Formula; Space group; System; Method; Remark; ⁶⁷Zn isotropic hyperfine interaction A_iso [MHz]; Axial component (A∥ − A_iso)/2 of the ⁶⁷Zn hyperfine tensor [MHz]
wurtzite ZnO; P63mc; Cu_Zn center, charge +1, spin 1, about C1 symmetry, nucleus: Zn with 4 O at 1.95 to 2.05 Å, 3.22 Å from the atom with the most spin; r2SCAN on HSE06 geometries; the isotropic part lacks core polarization; -3.97; 0.58